DFT results

amorphous Ga-Zn oxide (Ga:Zn = 1:2), Zn atom (bonded to 4 O at 1.98 to 2.01 Å), defect-free, quenched sample 2 by HSE06 on r²SCAN geometries (remark: such values missed their lab check; a learned potential made the glass) -> ⁶⁷Zn quadrupolar coupling constant C_Q -16.0 MHz
amorphous InGaZnO4, Zn atom (bonded to 4 O; 3.76 Å from the defect) at interstitial H (charge -1; as H on metal; nearest metals In at 1.9 Å, In at 1.9 Å, Ga at 2.8 Å, Ga at 2.8 Å and Zn at 3.2 Å) by r2SCAN (remark: such values missed their lab check; a learned potential made the glass; usually not the lowest form at this charge; includes a lasting rearrangement of the glass) -> ⁶⁷Zn quadrupolar coupling constant C_Q 33.5 MHz, asymmetry parameter η of the electric field gradient tensor 0.23
amorphous In-Zn oxide (In:Zn = 1:3), Zn atom (bonded to 4 O; 3.90 Å from the defect) (the higher in coupling of 2 such) at an O vacancy holding one H (charge -1; as H on metal; the missing O was bonded to 1 In and 3 Zn; nearest metals Zn at 1.5 Å, Zn at 2.0 Å, Zn at 2.1 Å, In at 2.1 Å and In at 3.5 Å) by LAK on r²SCAN geometries (remark: such values missed their lab check; a learned potential made the glass; it may ionize in a larger cell; metals trap two of the electrons, and in HSE06 such forms are almost never as stable as charge +1) -> ⁶⁷Zn quadrupolar coupling constant C_Q 20.9 MHz
amorphous indium gallium zinc oxide with an atomic ratio of In:Ga:Zn = 1:1:4, Zn atom (bonded to 5 O; 3.77 Å from the defect) at an O vacancy holding one H (charge -1; as H on metal; the missing O was bonded to 1 Ga and 2 Zn; nearest metals Zn at 1.6 Å, Zn at 1.7 Å, Zn at 2.1 Å, Zn at 2.2 Å and Zn at 3.3 Å) by r2SCAN (remark: such values missed their lab check; a learned potential made the glass; it may ionize in a larger cell; metals trap two of the electrons, and in HSE06 such forms are almost never as stable as charge +1; includes a lasting rearrangement of the glass) -> ⁶⁷Zn quadrupolar coupling constant C_Q 19.1 MHz, asymmetry parameter η of the electric field gradient tensor 0.31
amorphous indium gallium zinc oxide with an atomic ratio of In:Ga:Zn = 1:3:6, Zn atom (bonded to 4 O; 3.78 Å from the defect) at an O vacancy holding two H (charge 0; as two H on metals; the missing O was bonded to 1 Ga and 3 Zn; nearest metals Ga at 1.9 Å, Zn at 2.0 Å, Zn at 2.0 Å, Zn at 2.3 Å and Ga at 3.4 Å) by r2SCAN (remark: such values missed their lab check; a learned potential made the glass; the sign means little, as η is near 1) -> ⁶⁷Zn quadrupolar coupling constant C_Q 8.5 MHz, asymmetry parameter η of the electric field gradient tensor 0.99
gallium zinc oxide (amorphous, 1 Ga per 5 Zn), Zn atom (bonded to 5 O; to 4 O without the defect; 3.96 Å from the defect) at an O vacancy holding two H (charge 0; as two H on metals; the missing O was bonded to 2 Ga and 1 Zn; nearest metals Ga at 1.7 Å, Zn at 1.9 Å, Ga at 2.9 Å, Zn at 3.4 Å and Zn at 3.6 Å) by LAK on r²SCAN geometries (remark: such values missed their lab check; a learned potential made the glass; includes a lasting rearrangement of the glass) -> ⁶⁷Zn quadrupolar coupling constant C_Q 13.5 MHz
gallium zinc oxide (amorphous, 1 Ga per 1 Zn), Zn atom (bonded to 3 O; to 4 O without the defect; 2.75 Å from the defect) at an O vacancy (charge 0; the missing O was bonded to 2 Ga and 2 Zn; nearest metals Ga at 1.4 Å, Ga at 1.6 Å, Zn at 2.3 Å, Zn at 2.8 Å and Zn at 2.9 Å) by r2SCAN (remark: such values missed their lab check; a learned potential made the glass) -> ⁶⁷Zn quadrupolar coupling constant C_Q 47.6 MHz, asymmetry parameter η of the electric field gradient tensor 0.43
amorphous indium gallium zinc oxide with an atomic ratio of In:Ga:Zn = 5:1:3, Zn atom (bonded to 3 O and 1 H; to 4 O without the defect; 1.77 Å from the defect) at an O vacancy holding one H (charge +1; as H on metal; the missing O was bonded to 1 Ga and 2 Zn; nearest metals Ga at 1.9 Å, Zn at 2.0 Å, Zn at 2.3 Å, In at 3.0 Å and Ga at 3.4 Å) by LAK on r²SCAN geometries (remark: such values missed their lab check; a learned potential made the glass; the sign means little, as η is near 1) -> ⁶⁷Zn quadrupolar coupling constant C_Q 18.4 MHz
amorphous indium gallium zinc oxide with an atomic ratio of In:Ga:Zn = 5:1:6, Zn atom (bonded to 4 O; 3.70 Å from the defect) at an O vacancy holding one H (charge -1; as H on metal; the missing O was bonded to 1 In and 3 Zn; nearest metals Zn at 1.6 Å, Zn at 1.8 Å, In at 2.0 Å, Zn at 2.2 Å and Zn at 3.1 Å) by r2SCAN (remark: such values missed their lab check; a learned potential made the glass; it may ionize in a larger cell; metals trap two of the electrons, and in HSE06 such forms are almost never as stable as charge +1; the sign means little, as η is near 1) -> ⁶⁷Zn quadrupolar coupling constant C_Q -18.4 MHz, asymmetry parameter η of the electric field gradient tensor 0.92
amorphous indium gallium zinc oxide with an atomic ratio of In:Ga:Zn = 2:1:1, Zn atom (bonded to 4 O; 2.83 Å from the defect) at interstitial H (charge -1; as H on metal; nearest metals Zn at 1.6 Å, In at 2.1 Å, Ga at 2.7 Å, Zn at 2.8 Å and In at 3.2 Å) by HSE06 on r²SCAN geometries (remark: such values missed their lab check; a learned potential made the glass; usually not the lowest form at this charge; the sign means little, as η is near 1) -> ⁶⁷Zn quadrupolar coupling constant C_Q -10.8 MHz
indium zinc oxide (amorphous, 1 In per 5 Zn), Zn atom (bonded to 4 O; 2.39 Å from the defect) at interstitial H (charge +1; as a hydroxyl; nearest metals Zn at 2.3 Å, Zn at 2.4 Å, Zn at 2.4 Å, Zn at 2.5 Å and Zn at 2.9 Å) by r2SCAN (remark: such values missed their lab check; a learned potential made the glass; includes a lasting rearrangement of the glass) -> ⁶⁷Zn quadrupolar coupling constant C_Q -16.7 MHz, asymmetry parameter η of the electric field gradient tensor 0.69
amorphous indium gallium zinc oxide with an atomic ratio of In:Ga:Zn = 1:1:2, Zn atom (bonded to 4 O; 2.82 Å from the defect) at interstitial H (charge -1; as a hydroxyl; nearest metals In at 2.5 Å, In at 2.6 Å, In at 2.8 Å, Zn at 2.8 Å and Ga at 3.0 Å) by r2SCAN (remark: such values missed their lab check; a learned potential made the glass; metals trap two of the electrons, and in HSE06 such forms are almost never as stable as charge +1; includes a lasting rearrangement of the glass; the sign means little, as η is near 1) -> ⁶⁷Zn quadrupolar coupling constant C_Q 14.7 MHz, asymmetry parameter η of the electric field gradient tensor 0.93